Simulation summary

cubic molybdenum (Mo) (Im-3m), freestanding 3.94-nm-thick (100)-oriented thin film, 25 ML thick | r2SCAN (remark: this method missed its lab check on elements' work functions) | work function: 3.74 eV
tetragonal molybdenum disilicide (MoSi2) (I4/mmm), freestanding 1.81-nm-thick (110)-oriented thin film, 8-atomic-layer slab, ordered O adsorption on the top side at a coverage of 5.6 × 10¹⁴ atoms/cm² | r2SCAN (remark: this method missed its lab check on elements' work functions) | work function (mean of the top and bottom faces): 4.34 eV
clean (111) facet of Cu, inhibitor layer of tris(dimethylamino)(methyl)silane (bound by SiMe(NMe2)3 → SiC7H20N3* + ½ H2), 0.7 molecules per nm² in a 1.48 nm² surface cell | r²SCAN+rVV10 (remark: this layer may not form) | work function: 3.60 eV
initially unpassivated aluminum (111) surface with fluorine adsorbed to an areal density of 29.0 atoms/nm², in-plane supercell area: 0.83 nm2 | RPBE//r²SCAN+rVV10 (remark: a rebuilt layer, which a real surface needn't reach; r2SCAN+rVV10 missed its lab check on level shifts) | work function: 3.84 eV | change in work function from the unmodified surface: -0.18 eV
cubic ruthenium aluminide (RuAl) (Pm-3m), freestanding 1.05-nm-thick (110)-oriented thin film, 5-atomic-layer slab, ordered N adsorption on the top side at a coverage of 7.9 × 10¹⁴ atoms/cm² | RPBE on rescaled r²SCAN geometries (remark: this method missed its lab check on elements' work functions) | work function (mean of the top and bottom faces): 5.06 eV
adlayer of dmap on Al/Ni-terminated NiAl(110), 0.94 nm² cell, dmap: 1-dimethylamino-2-propoxide | rev-vdW-DF2 (remark: the surface itself rearranges; a forced packing, past saturation) | work function (5.3 per nm²): 3.64 eV | mean Bader charge per adsorbate (5.3 per nm²): -0.83 e
CN adlayer on the Ni/Si-terminated NiSi(010) surface (b < a < c), periodic surface cell of 1.16 square nanometres | rev-vdW-DF2 (remark: the surface itself rearranges; may be far too high, as forms that rebuild the surface were set aside) | work function (13.9 per nm²): 8.33 eV | mean Bader charge per adsorbate (13.9 per nm²): -1.17 e
one gallium atom on an unsupported 1T-TiS2 monolayer with two sulfur vacancies, one on each side, at the closest possible distance, adsorption geometry, 46-atom sheet under periodic boundary conditions | r²SCAN+rVV10 | work function (on the atom's side): 5.15 eV
Br-covered TiN(100) at a coverage of 11.2 Br atoms/nm², starting from the clean surface, in-plane supercell area: 0.71 nm2 | r²SCAN+rVV10 (remark: a rebuilt layer, which a real surface needn't reach) | work function: 5.82 eV | change in work function from the unmodified surface: 3.02 eV
cubic cobalt aluminide (CoAl) (Pm-3m), freestanding 1.2-nm-thick (110)-oriented thin film, 6-atomic-layer slab, ordered H adsorption on the top side at a coverage of 8.9 × 10¹⁴ atoms/cm² | RPBE on rescaled PBEsol geometries (remark: this method missed its lab check on elements' work functions) | work function (mean of the top and bottom faces): 4.61 eV
adlayer of iPr-dad on Ni(111), 1.32 nm² cell, iPr-dad: 1,4-diisopropyl-1,4-diazabutadiene | rev-vdW-DF2 (remark: a forced packing, past saturation) | work function (3.0 per nm²): 3.36 eV | mean Bader charge per adsorbate (3.0 per nm²): -0.55 e
coherent epitaxial Pt film on Al(100), 3 ML | r²SCAN+rVV10 | work function: 5.86 eV | shortest distance from the first layer to substrate Al: 2.56 Å | magnitude of the top layer's Hirshfeld spin moment per atom: 0.37 μB | top layer's d-band centre relative to the Fermi level: -2.17 eV
adlayer of atomic Ti on Si/Ti-terminated C54-TiSi2(131) (axes a < b < c), periodic surface cell of 1.11 square nanometres | rev-vdW-DF2 | work function (0.9 per nm²): 3.99 eV | mean Bader charge per adsorbate (0.9 per nm²): 0.92 e
ruthenium (0001) surface with adsorbed Al(CH3), periodic surface cell of 1.02 square nanometres | rev-vdW-DF2 (remark: lies above a mixture of thinner and denser layers in rev-vdW-DF2) | work function (2.9 per nm²): 4.77 eV | mean Bader charge per adsorbate (2.9 per nm²): 1.08 e | work function (3.9 per nm²): 4.74 eV | mean Bader charge per adsorbate (3.9 per nm²): 1.09 e
an adlayer of CH3C on W(110), 1.14 nm² cell | rev-vdW-DF2 | work function (0.9 per nm²): 4.79 eV | mean Bader charge per adsorbate (0.9 per nm²): -0.93 e | work function (3.5 per nm²): 4.29 eV | mean Bader charge per adsorbate (3.5 per nm²): -0.97 e | work function (5.3 per nm²): 4.11 eV | mean Bader charge per adsorbate (5.3 per nm²): -0.93 e